Simulation summary

When the recoil ejection of N from the surface of surface obtained by adding 18.2 N atoms per nm² to bare Cu(111) (N knocked outward at 0° to the surface normal, no atom higher, 4 N-Cu bonds to the substrate, 0.66 nm² supercell at 0 K) is calculated with r2SCAN molecular dynamics (remark: not checked against measurements), the estimated kinetic energy remaining in the outward motion of N once free of the surface, given a recoil of 6.513 eV is 0.46 eV and the estimated kinetic energy remaining in the outward motion of N once free of the surface, given a recoil of 8.132 eV is 2.28 eV.
When the recoil ejection of N from the surface of OH/H₂O (3:1) on AlN(0001), one ligand per top Al atom (PKA: N with 4 N–Al bonds to the surface, depth from topmost atom: 2.87 Å, direction: outward normal, cell: 1.00 nm², temperature: 0 K) is calculated with r2SCAN molecular dynamics (remark: not checked against measurements), the estimated kinetic energy remaining in the outward motion of N once free of the surface, given a recoil of 16.32 eV is 1.21 eV.